We ran DFT-r2SCAN on an O atom (bonded to 1 In, 1 Ga and 2 Zn; 2.82 Å from the defect) at interstitial H (charge -1; as a hydroxyl; nearest metals Ga at 2.4 Å, Ga at 2.5 Å, Zn at 2.5 Å, Zn at 2.7 Å and In at 2.9 Å) in amorphous InGaZnO4 of low density (5.53 g/cm³) (remark: not checked against measurements; a learned potential made the glass; metals trap two of the electrons, and in HSE06 such forms are almost never as stable as charge +1; includes a lasting rearrangement of the glass; without the cell's charged background, about 0.2 eV higher per unit of positive charge; with the core hole its sign may differ) and found that its initial-state O 1s binding energy relative to the average for oxygen in the defect-free film is 0.09 eV and its initial-state O 1s core-level binding energy shift relative to the same atom in the defect-free structure is 0.33 eV.
We ran HISS on O vacancy near the amorphous HfO<sub>2</sub>/amorphous Al<sub>2</sub>O<sub>3</sub> interface (d = 3.1 Å from interface 2 into a-Al<sub>2</sub>O<sub>3</sub>, local coordination 3 × Al) (remark: one site in one model; the defect moves or rebonds away from this site; not converged with the cell's size; a lower structure may be missing; the same calculation in HSE06 missed its lab check) and found that its thermodynamic transition level ε(+2/0) relative to the valence band maximum of amorphous HfO<sub>2</sub> is 4.60 eV.
We ran HSE06 on r²SCAN geometries on a Zn atom (bonded to 4 O; 3.22 Å from the defect) at interstitial H (charge -1; as H on metal; nearest metals Zn at 1.6 Å, Ga at 2.6 Å, Ga at 2.7 Å, Ga at 3.1 Å and Ga at 3.1 Å) in amorphous indium gallium zinc oxide with an atomic ratio of In:Ga:Zn = 2:3:1 (remark: such values missed their lab check; a learned potential made the glass; usually not the lowest form at this charge) and found that its nuclear quadrupole coupling constant C_Q of ⁶⁷Zn is -18.7 MHz.
When an O atom (bonded to 2 Ga and 1 Zn at 1.86 to 1.98 Å) in amorphous Ga-Zn oxide (Ga:Zn = 2:1) (defect-free, quenched sample 1) is calculated with HSE06 on r²SCAN geometries (remark: such values missed their lab check; a learned potential made the glass), the ¹⁷O NMR quadrupolar coupling parameter C_Q is 3.82 MHz.
When adsorbed F atom on I-precovered Rh(111), I precoverage 4.0 × 10¹⁴ cm⁻² (supercell area of 1.01 nm²) is calculated with rev-vdW-DF2, the shortest interfacial F–Rh bond, adsorbate F to surface Rh is 1.98 Å.
We ran DFT-HSE06 on Si substituting for C close to the interface between SiO<sub>2</sub> and 4H-SiC(11-20) (in 4H-SiC, 2.0 Å from interface 2, site coordinated by 4 Si) (remark: one site in one model; includes a wider rearrangement of the stack; not converged with the cell's size; its depth differs with its charge; this method missed its lab check) and found that its effective U for charge state +1 is -0.73 eV.
We ran optB88-vdW//r²SCAN+rVV10 on the reaction HfCl4 → HfCl3* + Cl* at a full inhibitor layer of 1,2,4-triazole (bound by triazole → C2H3N3*; 3.8 per nm²) on bare Ru(0001) (1.57 nm² cell) (remark: not checked against measurements; the inhibitors move aside, over an unknown barrier) and found that its final-state energy with products adsorbed, relative to reactants at infinite separation is -2.05 eV.
We ran r²SCAN+rVV10 on the reaction O-H* + Ru(tmm)(CO)3 → O-Ru(CO)3(tmm·H)* (Ru(tmm)(CO)3 = tricarbonyl(trimethylenemethane)ruthenium) at a full inhibitor layer of butanethiol (bound by BuSH + OH* → C4H9S* + H2O; 3.8 per nm²), less one molecule per cell, on disordered RuO<sub>2</sub> adlayer on Ru(0001) with surface OH coverage of 3.8 per nm² (model of native RuOx on Ru) (surface cell area 1.57 nm²) (remark: an unconfirmed saddle; one patch of a glass that a learned potential made; the reference layer relaxed to a lower form) and found that its partial charge of the reacting O atom at the transition state from Bader analysis is -1.11 e, its partial charge of the reacting H atom at the transition state from Bader analysis is 0.56 e, its partial charge of the reacting Ru atom at the transition state from Bader analysis is 0.95 e and its partial charge of the reacting C atom at the transition state from Bader analysis is -0.22 e.
We ran PBEsol on r²SCAN+rVV10 geometries on perovskite-phase SrTiO<sub>3</sub> with Y occupying 1 of the Ti sites and F occupying 1 of the O sites in 8 formula units (stress-free P1 cell, most stable ordering found, pseudocubic frame with a ≤ b ≤ c) (remark: this method missed its lab check) and found that its optical relative permittivity parallel to a is 5.49, its optical dielectric constant along the b axis is 5.44 and its clamped-ion dielectric constant in the c direction is 5.19.
When a 5-layer stack of WS2 in AbA CaC AbA BaB AbA stacking (sites lettered from the bottom, anions in capitals) is calculated with rev-vdW-DF2 (remark: not checked against measurements), the fixed lattice constant (a = a<sub>monolayer</sub>) is 3.170 Å, the interlayer binding energy per van der Waals gap is 22.71 meV/Å², the potential step ΔV (upper minus lower vacuum) is -0.1 mV and the out-of-plane polarization P_2D (positive upward) is -0.001 pC/m.
When a surface Ti atom (bonded to H and 8 Si, and to C of the adsorbate; level with the adsorbate-free surface's top heavy atom) beside reacted Ta(NMe2)5 (split into C8H24N4Ta (on Si and Ti) and C2H6N (on Ti)) on TiSi<sub>2</sub>(001) (Strukturbericht C54, clean surface) (surface concentration Γ = 0.64 nm⁻²) is calculated with PBEsol ΔSCF on r²SCAN+rVV10 geometries (remark: its lab check passed, but had no case like this; the thin slab distorts; the surface is metastable, as it has a lower form; other products may be lower), the titanium 2p3/2 core-electron binding energy shift (ΔCEBE) from the same level in the substrate is 0.38 eV.
When the reaction Hhfac → hfac* + H* (by O-H scission, opening one of the surface's Si-O bonds; Hhfac = hexafluoroacetylacetone (enol)) on methylated a-SiO<sub>2</sub> representing SiOCH, with surface densities of 2.8 nm⁻² for Si-CH<sub>3</sub> and 1.4 nm⁻² for OH (surface cell area 1.45 nm²) is calculated with HSE06-D3(BJ)//r²SCAN+rVV10 (remark: r2SCAN+rVV10 missed its lab check on barriers; one patch of a glass that a learned potential made; the slab may have a lower form), the ΔE‡ (from the adsorbed state) is 1.92 eV and the transition-state level, with the zero of energy at the separated reactants is 1.13 eV.